- the gas-phase reaction Al(CH3CH(CH2)CH3)2Br → Al(CH3CH(CH2)CH3)(CH3CHCH2)Br + CH3: ωB97M(2)//PBE0-D3(BJ) (remark: not checked against measurements) reaction enthalpy at 298 K 333.4 kJ/mol
- regular O atom (as a self-trapping site) near the interface of amorphous HfO2 on amorphous In3GaZn2O8, site in the amorphous HfO2 film, 6.2 Å off interface 2, CN = 2 (Hf): HSE06 (remark: one site in one model; a metastable level; this method missed its lab check; includes rebonding) mass-weighted displacement ΔQ between the charge states (+2/+1) 5.0 amu^½ Å
- interstitial H in loosely packed, low-density amorphous InGaZnO4 (5.53 g/cm³), site average, EF at the conduction-band edge, referenced to ½H2: HSE06 (remark: a learned potential made the glass; not checked against measurements) formation energy (charge +1) -0.58 eV, formation energy (charge -1, counting only the hydride at -1) 0.83 eV
- reaction MoCl(NH2)(g) + e⁻ → Mo(NH2)⁻(g) + Cl(g): CCSD(T)//ωB97X-D3(BJ) (remark: not checked against measurements) thermochemical threshold energy at 0 K 3.78 eV
- Si DB (Si_3 back-bonded) near SiO2/Si0.75Ge0.25(001), with Si0.75Ge0.25 strained to Si, within Si0.75Ge0.25, 0.8 Å from interface no. 2: HISS (remark: one site in one model; one charge is only metastable; the same calculation in HSE06 failed its lab check on Si and SiC) transition level above valence band of Si0.75Ge0.25 (+1/0) -0.24 eV
- monoclinic ZrO2(-111), hydroxylated (4.5 bridging OH per nm²), bis(ethylcyclopentadienyl)ruthenium adsorbed on a full inhibitor layer of (dimethylamino)trimethylsilane (bound by SiMe3(NMe2) + H* → SiC3H9* + C2H7N; 3.0 per nm²), supercell area of 1.33 nm²: ωB97M-V//r2SCAN+rVV10 (remark: not checked against measurements) molecular adsorption energy (negative if bound) -0.69 eV
- cubic InP [No. 216], interstitial P, charge 0, spin 1/2, about Cs symmetry, nucleus: P with 1 P at 2.13 Å and 3 In at 2.52 to 2.62 Å, 2.13 Å from the atom with the most spin: DD-PBE0 on HSE06 geometries (remark: the isotropic part lacks core polarization) isotropic ³¹P hyperfine coupling a 1.85 MHz, axial ³¹P hyperfine coupling b (A∥ = a + 2b) 70.3 MHz
- isolated neutral Zn–Sn diatomic system, lowest electronic state obtained, classical binary collision, repulsive part of the potential only, energy in the centre-of-mass frame: scalar-relativistic r2SCAN (remark: not checked against measurements) momentum-transfer cross section (at 100 eV) 4.43 Å², momentum-transfer cross section (at 300 eV) 2.86 Å², momentum-transfer cross section (at 1000 eV) 1.56 Å², momentum-transfer cross section (at 3000 eV) 0.823 Å²
- amorphous In-Ga-Zn-O (In:Ga:Zn = 5:1:6), O atom (bonded to 3 In and 1 Zn; 3.89 Å from the defect) at an O vacancy holding two H (charge +2; as one H on metal and a hydroxyl; the missing O was bonded to 1 In and 3 Zn; nearest metals Zn at 1.8 Å, In at 2.0 Å, Zn at 2.4 Å, Zn at 2.4 Å and In at 3.6 Å): r2SCAN (remark: such values missed their lab check; a learned potential made the glass; includes a lasting rearrangement of the glass) quadrupole coupling C_Q of ¹⁷O 2.66 MHz, field-gradient asymmetry η 0.53
- initially unpassivated NiAl(110) with oxygen adsorbed to an areal density of 13.0 atoms/nm², removal of one surface atom as AlO(g), cell area 0.92 nm²: RPBE//r2SCAN+rVV10 (remark: not checked against measurements; a rebuilt layer, which a real surface needn't reach; an upper bound; r2SCAN+rVV10's magnetism here may be an artefact) removal energy (at the easiest site found, with any ligands taken from the surface) 6.00 eV
- gas-phase dissociation SiF3(OMe) → SiF2(OMe) + F: r2SCAN-D4//ωB97X-D3(BJ) (remark: not checked against measurements) bond dissociation energy at 0 K 6.86 eV
- m-HfO2, O vacancy neighboring an In substitutional on Hf, charge -1, on the O site with 3 Hf at 2.04 to 2.14 Å, atom: In with 4 O at 2.18 to 2.45 Å, part of the defect: PBEsol ΔSCF on r2SCAN geometries (remark: such values missed their lab check, which had only other elements) core-level In 3d binding-energy shift (relative to In on Hf's site at charge -1) -0.23 eV
- amorphous SiO2 with 4.1 OH groups/nm², O atom (in a molecule with no bond to the surface; bonded to C; accepting 2 H bonds from O) of intact adsorbed acetylacetone (enol), coverage = 0.69/nm2: HSE06 ΔSCF on r2SCAN+rVV10 geometries (remark: not checked against measurements; one small patch, and a learned potential made the glass; the surface is metastable, as it has a lower form) core-level O 1s binding-energy shift (relative to O bonded to C in gaseous Hacac) 0.40 eV
- (100) HfF4 with one additional HfF4 unit, added Hf atom (originally bonded to 6 F) carrying 2 PMe3, cell area 1.52 nm²: r2SCAN+rVV10 (remark: a state may be metastable) Bader charge of the Hf atom 2.70 e, total Bader charge of the ligands 0.45 e, outward displacement of the Hf atom 0.45 Å, length of the Hf atom's shortest bond to the surface 2.07 Å, number of the Hf atom's remaining bonds to the surface 3
- the reaction cyclo[C(CH2)CHCHCHCH]* → cyclo[C(CH)CHCHCHCH]* + H* on Rh(211): RPBE//rev-vdW-DF2 activation barrier from the adsorbed reactant 0.86 eV, energy of the transition state relative to the gas-phase reactant -1.19 eV
- gaseous MoH2Cl, name: chlorodihydridomolybdenum: B2GP-PLYP-D3(BJ)//ωB97X-D3(BJ) (remark: not checked against measurements) vertical ionization energy 8.91 eV, adiabatic ionization energy (the cation is rearranged) 7.99 eV, vertical electron affinity 1.15 eV, adiabatic electron affinity 1.90 eV, anion vertical detachment energy 2.60 eV
- compressively strained SiO2/Si(001) (1.5% biaxial), O atom (bonded to 2 Si at 1.63 to 1.64 Å with an angle of 141°; 0.4 Å into the Si from the interface) in a stack: HSE06 (remark: one small model of the interface) intrinsic-atomic-orbital (IAO) charge of O (ground state) -0.88 e
- bond cleavage in SiH3CH3* to yield CH3* and SiH3* on the Si-terminated TiSi(210) slab (bulk cell with b < c < a): harmonic transition-state theory on RPBE//rev-vdW-DF2 log10 of the forward rate constant in s⁻¹ (200 °C) -1.4, log10 of the forward rate constant in s⁻¹ (300 °C) 1.1, log10 of the forward rate constant in s⁻¹ (400 °C) 2.8, log10 of the backward rate constant in s⁻¹ (300 °C, per site at unit coverages) 6.9, log10 of the reaction probability per collision from the gas (300 °C) -12.7
- zinc-blende SiGe, Si vacancy, ordered alloy, -1 charge state, S = 3/2, approximately Td symmetry: DD-PBE0 on HSE06 geometries net spin on all the Ge atoms 1.92 electrons, net spin on all the Si atoms 1.08 electrons
- Si(001)/SiO2/Hf0.5Zr0.5O2 stack, Si atom (bonded to 3 Si at 2.35 to 2.42 Å; 0.0 Å from the defect's centre; 0.4 Å into the Si from the Si/SiO2 interface at the channel's lower face) at a Si dangling bond (backed by three Si) (charge -1; 0.4 Å into the Si from the Si/SiO2 interface at the channel's lower face) in a stack: HSE06 ΔSCF (remark: atoms' shifts narrowly missed their lab check; one small model of the interface; the frozen core made Si's shifts 12% too large in test molecules) core-level Si 2p binding-energy shift (relative to the mean line inside the Si without the defect) -1.41 eV
- surface reaction SiH3N(CH3)2* → SiH2N(CH3)2* + H* on the Ni-terminated δ-Ni2Si(100) surface (axes b < a < c): rev-vdW-DF2 (remark: it probably has a faster way to split) Si-H distance in the transition state (breaking bond) 2.03 Å, magnitude of the transition state's imaginary frequency (rigid slab) 337 cm-1, net Bader charge on the adsorbate in the transition state 0.10 e, zero-point correction to the forward barrier -0.09 eV
- bond scission of adsorbed CHCHCCHCHO that gives CHCHCCHCO* and H* on copper (111): optB88-vdW//rev-vdW-DF2 (remark: the same calculation in rev-vdW-DF2 missed its lab check) activation barrier from the adsorbed reactant 0.92 eV
- Cu2O(100) slab with 5.6 bridge-bonded OH per nm² (native Cu oxide model), tetrakis(dimethylamido)hafnium adsorbed on a full inhibitor layer of ethanol (bound by EtOH + OH* → C2H5O* + H2O; 5.6 per nm²), less one molecule per cell,, 1.43 nm² supercell, gas pressure 10 Pa: transition-state theory on r2SCAN+rVV10 (remark: not checked against measurements; with estimated vibrations) log10 of the equilibrium fractional coverage by the intact molecule, ignoring reactions (250 °C) -9.6
- lone copper adatom on monolayer MoSe2, without surface reaction: PBEsol (remark: the same calculation in r2SCAN+rVV10 missed its lab check) binding energy against the free atom (positive if bound) 1.63 eV
- the reaction SiH2N(CH3)2* → N(CH3)2* + SiH2* on Si-terminated HfSi(210) (axes b < c < a): optB88-vdW//rev-vdW-DF2 (remark: not checked against measurements) reaction energy (each species adsorbed separately) 0.37 eV
- the gas-phase reaction SnCl3(NHiPr) → SnHCl3 + HN=CMe2: transition-state theory on ωB97M-V//PBE0-D3(BJ) (remark: not checked against measurements) log10 of the high-pressure rate constant in s⁻¹ (200 °C) -10.4, log10 of the high-pressure rate constant in s⁻¹ (300 °C) -6.3, log10 of the high-pressure rate constant in s⁻¹ (400 °C) -3.3
- Ru(CH2CHCHCH2)(CO)3/(CH3)2NNH2 thermal ALD process for Ru on Ru(0001), doses: 10 Pa for 2 s then 100 Pa for 10 s, with 5 s purges: a mean-field microkinetic model on optB88-vdW//rev-vdW-DF2 (worse than guessing on published processes) (remark: this model missed its lab check; the precursor already loosens a ligand as it lands; the model has no sink for the precursor's carbon, so any that stays limits growth; no growth of Ru, with solid C favoured; that may be false, as this functional puts deposition too far uphill; deposition starts late, within 200 more cycles) net Ru growth per cycle (300 °C) 0.00 atoms/nm²
- interstitial O in non-crystalline In-Ga oxide of metal ratio In:Ga = 1:1, at a site where it rests at charge 0 as a peroxide ion, with O bonded to Ga at 1.93 Å, and O bonded to Ga at 1.87 Å, Ga at 1.91 Å: HSE06 (relaxed in HSE06) (remark: a learned potential made the glass; not checked against measurements, and a related check on crystals missed; one site in one model) effective correlation energy U -0.36 eV
- an isolated pair of neutral Si and Cu atoms, lowest electronic state found, relative to the separate atoms: scalar-relativistic Hartree-Fock (remark: not checked against measurements) interaction energy (1.1 Å apart) 34.61 eV, interaction energy (1.2 Å apart) 22.27 eV, interaction energy (1.3 Å apart) 14.50 eV, interaction energy (1.4 Å apart) 9.429 eV, interaction energy (1.5 Å apart) 6.025 eV, interaction energy (1.6 Å apart) 3.711 eV
- cubic Y2O3 [Ia-3], F on O's site, in its lowest form at each charge: r2SCAN (remark: not checked against measurements) lowest principal value of the elastic dipole (positive if it expands the crystal) (charge +1, Fermi level at the valence band top) 0.1 eV, middle principal value of the elastic dipole (positive if it expands the crystal) (charge +1, Fermi level at the valence band top) 1.2 eV, highest principal value of the elastic dipole (positive if it expands the crystal) (charge +1, Fermi level at the valence band top) 1.4 eV
- amorphous In2O3, In atom (bonded to 6 O; 3.62 Å from the defect) at an O vacancy holding one H (charge +1; as H on metal; the missing O was bonded to 3 In; nearest metals In at 1.6 Å, In at 2.2 Å, In at 2.4 Å, In at 3.1 Å and In at 3.8 Å): r2SCAN (remark: not checked against measurements; a learned potential made the glass; includes a lasting rearrangement of the glass; without the cell's charged background, about 0.2 eV higher per unit of positive charge; with the core hole its sign may differ) initial-state In 1s binding-energy shift (relative to its element's mean in the defect-free film) 0.21 eV, initial-state In 1s binding-energy shift (relative to the same atom without the defect) 0.37 eV
- amorphous oxide of Ga and Zn in the atomic ratio 1:1, O atom (bonded to 2 Ga and 1 Zn; 3.30 Å from the defect) at an O vacancy (charge +2; the missing O was bonded to 1 Ga and 3 Zn; nearest metals Ga at 2.5 Å, Zn at 2.6 Å, Zn at 2.7 Å, Zn at 2.8 Å and Ga at 3.6 Å): HSE06 on r2SCAN geometries (remark: such values missed their lab check; a learned potential made the glass; includes a lasting rearrangement of the glass; the sign means little, as η is near 1) quadrupole coupling C_Q of ¹⁷O -4.75 MHz